Calculated properties

## decomposition of surface-bound BH<sub>3</sub> to surface-bound BH<sub>2</sub> and H on Ir(111) with 21.3 coadsorbed B atoms per nm², A = 1.03 nm²
RPBE//rev-vdW-DF2 results
remark: the surface itself rearranges; the layer rearranges into a higher form than its reference, and a lower one may exist; the search may have missed a lower arrangement of the layer
forward activation barrier from the adsorbed reactant: 0.29 eV
reverse activation energy relative to the separately adsorbed products: 1.30 eV
transition-state level on the energy profile, with the gas-phase reactant as zero: -1.59 eV

## reaction NiCp(NO)* → Ni(NO)* + (Cp)* on Al/Ni-terminated NiAl(110) precovered with 3.0 (Cp) per nm², A = 1.64 nm²
RPBE//rev-vdW-DF2 results
remark: a lower path may have been missed; only an estimate, as no saddle converged; the reactant is unbound in this method, so this means little
forward activation barrier from the adsorbed reactant: 1.90 eV

## H<sub>2</sub>* splitting into 2 H* on Rh(111) precovered with 2.5 Me-amd per nm², 1.57 nm² cell, Me-amd: N,N'-dimethylacetamidinate
optB88-vdW//rev-vdW-DF2 results
remark: the same calculation in rev-vdW-DF2 missed its lab check on clean surfaces' barriers; it may split as it lands
forward activation barrier from the adsorbed reactant: 0.03 eV

## reaction H2* → 2 H* on Ni/Si-terminated NiSi(010) (axes b < a < c)
rev-vdW-DF2 results
remark: this method missed its lab check
forward activation barrier from the adsorbed reactant: 0.35 eV
transition-state level on the energy profile, with the gas-phase reactant as zero: 0.25 eV

## the reaction CH2OH* → CH2* + OH* on Al/Cu-terminated θ-CuAl2(101)
rev-vdW-DF2 results
remark: this method missed its lab check
forward activation barrier from the adsorbed reactant: 0.65 eV

## the reaction SiH(CH3)3* → SiH(CH3)2* + CH3* on Ru(0001) precovered with 2.5 acac per nm², 1.59 nm² cell, acac: acetylacetonate
rev-vdW-DF2 results
remark: this method missed its lab check on clean surfaces' barriers; the saddle has no imaginary mode on a rigid slab; DFT didn't follow the whole path; an earlier saddle may be higher
forward activation barrier from the adsorbed reactant: 0.73 eV

## the reaction Al(CH3)F2* → AlF2* + CH3* on Al/Ru-terminated RuAl(110)
optB88-vdW//rev-vdW-DF2 results
remark: the same calculation in rev-vdW-DF2 missed its lab check
forward activation barrier from the adsorbed reactant: 0.02 eV
transition-state level on the energy profile, with the gas-phase reactant as zero: -1.65 eV

## decomposition of surface-bound NH<sub>3</sub> to surface-bound NH<sub>2</sub> and H on Mo(321) with 7.2 coadsorbed Br atoms per nm², A = 1.11 nm²
optB88-vdW//rev-vdW-DF2 results
remark: the same calculation in rev-vdW-DF2 missed its lab check on clean surfaces' barriers
forward activation barrier from the adsorbed reactant: 0.97 eV
reverse activation energy relative to the separately adsorbed products: 1.81 eV
TS energy shift, covered minus clean surface, gas-referenced: 0.38 eV

## CH<sub>3</sub>C(O)CHC(CH<sub>2</sub>)O* → CH<sub>3</sub>C(O)CHCCH<sub>2</sub>* + O* on Si-terminated PtSi(011) (b < a < c) with 15.8 Si nm⁻² preadsorbed, A = 1.58 nm²
r2SCAN+rVV10//rev-vdW-DF2 results
remark: the same calculation in rev-vdW-DF2 missed its lab check on clean surfaces' barriers; the surface itself rearranges; the layer rearranges into a higher form than its reference, and a lower one may exist; the search may have missed a lower arrangement of the layer; the barrier may be too low, as DFT didn't follow the whole path
forward activation barrier from the adsorbed reactant: 0.71 eV
reverse activation energy relative to the separately adsorbed products: 1.62 eV

## Mo(PF<sub>3</sub>)<sub>5</sub>* → Mo(PF<sub>3</sub>)<sub>4</sub>* + PF<sub>3</sub>* on Si-terminated Mo<sub>5</sub>Si<sub>3</sub>(110)
RPBE//rev-vdW-DF2 results
forward activation barrier from the adsorbed reactant: 0.63 eV

## reaction Hf(HCl)(NH2)Cp2Cl* → Hf(NH2)Cp2Cl* + HCl* on Hf/N-terminated HfN(100)
optB88-vdW//rev-vdW-DF2 results
remark: the same calculation in rev-vdW-DF2 missed its lab check; an adsorbate's ring lies on the surface, and has nearly left its metal; only an estimate, as no saddle converged; a reactant or product has no intact minimum; further bonds break past the saddle
forward activation barrier from the adsorbed reactant: 0.04 eV

## reaction HiPr-amd* → iPr-amd* + H* on Al/Cu-terminated η2-CuAl(001) (axes b < c < a), HiPr-amd: N,N'-diisopropylacetamidine, iPr-amd: N,N'-diisopropylacetamidinate
RPBE//rev-vdW-DF2 results
remark: the barrier may be far too high, as the path may not begin at the reactant's lowest pose
forward activation barrier from the adsorbed reactant: 0.95 eV
transition-state level on the energy profile, with the gas-phase reactant as zero: 0.77 eV